Q: What does r²SCAN ΔSCF give for an In atom (neighbours O at 2.08, 2.19, 2.20, 2.28, 2.29 and 2.48 Å; nearest metal Zn at 3.05 Å) in amorphous 2:1:3 indium-gallium-zinc oxide (non-defective cell, melt-quench realization 6) (remark: not checked against measurements; a learned potential made the glass)?
A: The In 3d BE shift vs. mean In BE of the defect-free film is 0.26 eV.

Q: What does r2SCAN give for C substituting for O (C(O)) in HfZrO4 in Pc (O site, 2 Hf + 2 Zr neighbours at a mean 2.19 Å, net moment 0 μB at charge +2 and 1 μB at charge +1, metastable form at charge +1) (remark: it has rearranged away from the named sites; one charge is never the lowest (negative U); this method missed its lab check)?
A: The (2+/+) CTL above the VBM is 3.57 eV and the (2+/+) CTL below the CBM is 0.90 eV.

Task: estimate the r2SCAN result for an O atom (bonded to 1 In and 3 Ga; 3.15 Å from the defect) at interstitial H (charge +1; as a hydroxyl; nearest metals Ga at 2.3 Å, In at 2.6 Å, Ga at 2.8 Å, Ga at 2.8 Å and Ga at 2.9 Å) in amorphous 1:2:1 indium-gallium-zinc oxide (remark: such values missed their lab check; a learned potential made the glass).
Answer: ¹⁷O QCC (C_Q) 2.41 MHz and EFG asymmetry parameter η 0.45

Q: What does binary-encounter-Bethe (BEB) theory on G0W0 levels//ωB97X-D3(BJ) give for gaseous Hacac (name: acetylacetone (enol)) (remark: not checked against measurements)?
A: The σ_ion (total, electron impact, 70 eV) is 15.6 Å², the σ_ion (total, electron impact, 100 eV) is 15.5 Å², the σ_ion (total, electron impact, 200 eV) is 12.7 Å², the σ_ion (total, electron impact, 500 eV) is 7.60 Å² and the σ_ion (total, electron impact, 1000 eV) is 4.65 Å².

Q: What does B2GP-PLYP-D3(BJ)//ωB97X-D3(BJ) give for the gas-phase dissociative ionization e⁻ + SeMe(NiPr2) → SeMe + NiPr2⁺ (rearranged) + 2 e⁻ (remark: not checked against measurements)?
A: The thermochemical threshold at 0 K is 6.55 eV.

Task: estimate the rev-vdW-DF2//r²SCAN+rVV10 result for the removal of one surface atom as Ag(g) on silver (111) surface, bare before adsorption, with 13.9 × 10¹⁴ F atoms/cm² adsorbed (0.86 nm² surface cell) (remark: not checked against measurements; a rebuilt layer, which a real surface needn't reach; an upper bound).
Answer: E_rem, lowest value among the sites found, any ligands sourced from the surface 2.98 eV

Task: estimate the G0W0@ωB97X-D3(BJ)//ωB97X-D3(BJ) result for gaseous CH3CO (name: acetyl radical) (remark: not checked against measurements).
Answer: binding energy of occupied level 7, counted from the highest, with levels of like energy grouped 16.5 eV, binding energy of occupied level 8, counted from the highest, with levels of like energy grouped 18.1 eV, binding energy of occupied level 9, counted from the highest, with levels of like energy grouped 18.8 eV, binding energy of occupied level 10, counted from the highest, with levels of like energy grouped 24.7 eV and binding energy of occupied level 11, counted from the highest, with levels of like energy grouped 33.5 eV

Task: estimate the LAK on r²SCAN geometries result for a Zn atom (bonded to 4 O; 2.61 Å from the defect) at an O vacancy (charge 0; the missing O was bonded to 2 In and 1 Zn; nearest metals In at 1.9 Å, Zn at 2.3 Å, Zn at 2.6 Å, In at 2.7 Å and Zn at 3.2 Å) in amorphous 2:1:2 indium-gallium-zinc oxide (remark: such values missed their lab check; a learned potential made the glass; it may ionize in a larger cell; the sign means little, as η is near 1).
Answer: C_Q(⁶⁷Zn) -18.7 MHz

Q: What does BEEF-vdW on rev-vdW-DF2 geometries give for an ordered monolayer of the phosphonic acid C6H7O3P (R-PO(OH)2 → RPO3H* + H*, R = phenyl, H* on a surface anion) on bare tetragonal SrTiO3(001), TiO2-ended (remark: not checked against measurements; a small difference, which magnifies errors)?
A: The ΔE_rxn per additional molecule for a coverage change from 2.20 to 3.30 nm⁻² (exothermic if negative) is -2.9 eV.

Q: What does r2SCAN give for V_O near the a-HfO2/a-Al2O3 interface (mixed Al/Hf coordination (1 Al, 2 Hf), 0.1 Å inside a-Al2O3 from interface 1) (remark: one site in one model; shallow levels aren't counted; the defect moves or rebonds away from this site; a lower structure may be missing)?
A: The stable charge state at the a-HfO2 VBM is 2 e and the stable charge q with the Fermi energy at the amorphous HfO2 conduction-band edge is -1 e.

Q: What does DD-r²SCAN give for N on P's site next to a vacancy of P in zinc-blende InP in F-43m (in its lowest form at each charge)?
A: The minimum principal component of the elastic dipole tensor, charge state +3, Fermi level at the valence band maximum (positive for expansion) is -0.6 eV, the intermediate principal double-force moment of the defect (elastic dipole, positive = expansive), charge +3, Fermi level at the top of the valence band is 0.1 eV and the P_max(q = +3, E_F = E_VBM), largest eigenvalue of the elastic dipole tensor (positive = expansion) is 4.1 eV.

Task: estimate the PBE0-D3(BJ)//ωB97X-D3(BJ) result for the BBr3···H2O2 precursor complex on the gas-phase protolysis pathway to BBr2OOH + HBr (singlet state) (remark: not checked against measurements).
Answer: enthalpy at 298 K with respect to the infinitely separated reactants -37.3 kJ/mol

Task: estimate the r2SCAN result for W substituting for Ge (W(Ge)) in rutile GeO2 in P4_2/mnm (overall spin moment 1 μB when the defect charge is +1, 2 μB when it is 0) (remark: one charge would lose its carrier to a band; such barriers missed their lab check, and real ones can be far lower).
Answer: classical e⁻ capture barrier (CCD curve crossing, q_initial = +1) 0.25 eV and hole capture barrier E_b (classical, CCD, initial charge state q = 0) 1.06 eV

Q: What does ωB97X-D3(BJ) give for the gas-phase oxidative addition Rh(EtCp)(CO) + SiH2Cl2 → RhH(SiHCl2)(EtCp)(CO)?
A: The first reactant's Hirshfeld charge on rhodium is 0.21 e, the d(Si–H) of the reacting bond in the second reactant is 1.47 Å, the Mayer bond order of the second reactant's reacting silicon–hydrogen bond is 0.94 and the Si Hirshfeld charge (reactant 2) is 0.35 e.

Task: estimate the binary-encounter-Bethe (BEB) theory on G0W0 levels//ωB97X-D3(BJ) result for gaseous WF3(OH) (name: trifluoro(hydroxo)tungsten) (remark: not checked against measurements).
Answer: Maxwellian electron-impact ionization rate coefficient at T_e = 2 eV 2.5e-16 m³/s, Maxwellian electron-impact ionization rate coefficient at T_e = 3 eV 1.7e-15 m³/s, Maxwellian electron-impact ionization rate coefficient at T_e = 5 eV 1.1e-14 m³/s and Maxwellian electron-impact ionization rate coefficient at T_e = 10 eV 5.8e-14 m³/s

Task: estimate the LAK on r²SCAN geometries result for an O atom (bonded to 2 Ga and 1 Zn; 3.54 Å from the defect) at interstitial H (charge -1; as a hydroxyl; nearest metals Zn at 2.4 Å, Zn at 2.6 Å, Zn at 2.6 Å, Zn at 2.6 Å and Zn at 2.7 Å) in a-Ga-Zn-O (cation ratio Ga:Zn = 1:2) (remark: such values missed their lab check; a learned potential made the glass; metals trap two of the electrons, and in HSE06 such forms are almost never as stable as charge +1; includes a lasting rearrangement of the glass).
Answer: ¹⁷O QCC (C_Q) 4.44 MHz

Task: estimate the r²SCAN+rVV10//rev-vdW-DF2 result for the reaction Rh(CH2CHCHCH2)(Cp)* → Rh(CH2CHCHCH)(Cp)* + H* on Rh(111) precovered with 5.7 NH per nm² (surface cell area 1.57 nm²) (remark: the same calculation in rev-vdW-DF2 missed its lab check on clean surfaces' barriers; the slab's lower magnetic state isn't used).
Answer: E_a,app (from the gas-phase reactant) -0.63 eV

Task: estimate the r2SCAN result for an In atom (bonded to 5 O; to 6 O without the defect; 2.66 Å from the defect) at interstitial H (charge -1; as a hydroxyl; nearest metals In at 2.5 Å, In at 2.5 Å, Zn at 2.5 Å, In at 2.6 Å and In at 2.7 Å) in amorphous 5:1:3 indium-gallium-zinc oxide (remark: such values missed their lab check, which had only other elements; a learned potential made the glass; it may ionize in a larger cell; metals trap two of the electrons, and in HSE06 such forms are almost never as stable as charge +1; includes a lasting rearrangement of the glass).
Answer: C_Q (e²qQ/h) of ¹¹⁵In -158 MHz and EFG asymmetry parameter η 0.70

Task: estimate the rev-vdW-DF2 result for the band of the Si-O stretch of OH bonded to Si (mixed with the bend of OH bonded to Si; motion of the slab's own bonds; the higher in wavenumber of 2 such; 2 modes per cell) at the reacting site before the step O-SiMe3* + AlMe2(OiPr) → O-AlMe(OiPr)* + SiMe4 (earlier: SiMe3(NMe2) binds at O-H and loses NMe2 as HNMe2) on α-cristobalite SiO2(101) with 4.9 single silanols per nm² (1.6 nm² cell).
Answer: avg. bond length (stretching bonds) 1.639 Å

Q: What does RPBE ΔSCF on r²SCAN+rVV10 geometries give for a Si atom (bonded to 3 O and C) of intact adsorbed (3-aminopropyl)triethoxysilane on Ru(0001)-(2×2) with 0.25 ML of O in hcp sites (adsorption density 0.57 nm⁻²) (remark: not checked against measurements)?
A: The core-level Si 2p3/2 binding-energy shift (relative to Si bonded to 3 O and C in gaseous APTES, after adding the adsorbate-free surface's work function) is 0.66 eV.

Task: estimate the r2SCAN result for an In atom (bonded to 5 O; to 6 O without the defect; 2.87 Å from the defect) at an O vacancy holding two H (charge 0; as two H on metals; the missing O was bonded to 4 In; nearest metals In at 2.1 Å, In at 2.2 Å, In at 2.4 Å, In at 2.9 Å and In at 3.9 Å) in amorphous In2O3 (a-In2O3) (remark: such values missed their lab check, which had only other elements; a learned potential made the glass; the sign means little, as η is near 1).
Answer: C_Q (e²qQ/h) of ¹¹⁵In 249 MHz and EFG asymmetry parameter η 0.97

Q: What does r2SCAN give for a vacancy of Si next to interstitial F in 4H-SiC in P63mc (on the quasi-cubic site of Si, net spin 2 μB at charge -1 and 1 μB at charge -2) (remark: the spin is unsure; the carrier changes its orbital on the way; from an extrapolated curve; such barriers missed their lab check, and real ones can be far lower)?
A: The classical e⁻ capture barrier (CCD curve crossing, q_initial = -1) is 0.01 eV.

Q: What does r²SCAN on r²SCAN+rVV10 geometries give for the reaction Zn-O + H2 → Zn-H + H-O of one molecule with one Zn-O bond in non-crystalline InGaZnO4 (local environment of one typical 2.06 Å bond: 5 O around the attacked Zn, 2 Zn and 2 In around the departing O, with angles of 84°, 115° and 138° to the bond at the latter) (remark: not checked against measurements; a learned potential made the glass; the search is unsure in glasses with a metal)?
A: The pre-reactive complex energy relative to the separated reactants (free molecule and empty glass) is 0.64 eV.

Task: estimate the LAK on r²SCAN geometries result for an H atom (neighbours Zn at 1.74 Å (which has 3 O), In at 1.93 Å (5 O); nearest O at 2.46 and 2.49 Å) at an O vacancy holding one H (charge 0; as H on metal; the missing O was bonded to 2 In and 1 Zn; nearest metals In at 1.9 Å, Zn at 2.0 Å, In at 2.5 Å, Ga at 3.3 Å and In at 3.5 Å) in amorphous 3:1:1 indium-gallium-zinc oxide (remark: not checked against measurements; a learned potential made the glass; it may ionize in a larger cell; this form is never the stable one in HSE06).
Answer: isotropic ¹H HFCC 77.1 MHz, smallest-magnitude eigenvalue of the ¹H hyperfine matrix 74.0 MHz, principal hyperfine parameter A_ii of ¹H (second largest in magnitude) 74.5 MHz and largest-magnitude eigenvalue of the ¹H hyperfine matrix 82.7 MHz

Task: estimate the r²SCAN+rVV10 result for a tetragonal P4mm PbZr0.5Ti0.5O3(001) slab between two Rh-terminated RhAl(001) contacts held at the same potential (16 cation planes thick, ending in (Zr,Ti)O2 below and PbO above, ordered alloy, CsCl-type RhAl strained to fit the film, abrupt single-domain model, polarized toward the top interface) (remark: not checked against measurements; the electrode is strained by up to 5.2%).
Answer: ratio of the out-of-plane polarization in the middle of the film to that of the bulk 97 %

Task: estimate the RPBE on rescaled r²SCAN geometries result for (001) cleavage with V replacing Mo atoms at the fracture plane in MoSi2 in I4/mmm (C11b, V areal density 2.44 atoms/nm², i.e. 1 per 4 primitive cells of the cleavage plane, no net charge, cleavage between layers separated by 1.33 Å, symmetric Si termination) (remark: not checked against measurements).
Answer: change in relaxed cleavage energy per vanadium atom (energy of segregation from the crystal to the cleaved surface, negative means embrittlement) -0.13 eV, relative change in relaxed W_sep vs. the pure crystal -1.2 % and Griffith work of fracture after relaxation (both fracture surfaces together) 4.29 J m⁻²

Q: What does HSE06 give for an O atom (bonded to 1 H at 0.98 Å, 1 Ga at 1.92 Å and 2 In at 2.23 to 2.47 Å; bonded to the added H; 5.8 Å into the amorphous InGaZnO4 from the interface) at C on O's site with added H (charge +7; 4.6 Å into the amorphous InGaZnO4 from the interface) in a stack of all-amorphous Al2O3-on-InGaZnO4 stack (remark: one small model of the interface; includes a wider rearrangement of the stack; an unsure alignment; atoms move off their sites)?
A: The IAO partial charge on O in the ground state is -0.73 e.

Task: estimate the ωB97X-D3(BJ) result for Hf(N(CH3)2)4 + OH → Hf(CH3NCH2)(N(CH3)2)3 + H2O in the gas phase.
Answer: C–H interatomic distance for the bond that reacts in the first reactant 1.10 Å, MBO of the reacting C–H bond in reactant 1 0.95, first reactant's Hirshfeld charge on hafnium 0.70 e and q_Hirshfeld(C) at the reaction site in the first reactant -0.07 e

Q: What does one-shot HSE06 on r²SCAN+rVV10 orbitals and geometries give for a vacuum-separated HfO2 (010) slab containing 6 cation planes and constructed from the non-centrosymmetric orthorhombic structure (space group Pca2_1) (polar axis c, 2×1 cell, bare, doped with 2 N for O and 1 O vacancy per 53 Å² cell, dopants in the outermost cation layer at the face with the higher vacuum level before doping) (remark: the same calculation in r2SCAN+rVV10 missed its lab check; the doped film is only metastable with the dopants in the middle; includes a rearrangement of a face with the dopants in the middle)?
A: The segregation energy (mid-slab reference, negative values favourable) is -0.113 eV per N.

Q: What does LAK on r²SCAN geometries give for an O atom (bonded to 3 Ga at 1.86 to 1.88 Å) (the 2nd highest in coupling of 3 such) in a-Ga-Zn-O (cation ratio Ga:Zn = 2:1) (non-defective cell, melt-quench realization 8) (remark: such values missed their lab check; a learned potential made the glass)?
A: The ¹⁷O QCC (C_Q) is 5.06 MHz.

Q: What does r²SCAN-D4/SMD//B3LYP-D4 give for the wet-chemical oxidation of silicon by an aqueous HCl/H2O2 mixture as modeled at the Si-Si bond of the SiHF2-SiH3 cluster (cluster + 3 explicit waters, 1 mol dm⁻³ etchant as a preassociated complex, competing non-lowest path, single-step oxidation) (remark: this method missed its lab check)?
A: The activation free energy at 25 °C (largest rise from the reactants or any earlier minimum) is 39.5 kJ/mol.

Q: What does PBEsol give for an ordered alloy with Ge substituting for 1 of 8 Ga atoms in GaAs in F-43m (charge-neutral Ga7GeAs8 cell with F-43m symmetry, sheared on the (111) plane in the [11-2] direction, remaining stresses relaxed to zero)?
A: The τ_true at shear strain γ = 38.5% is 3.94 GPa.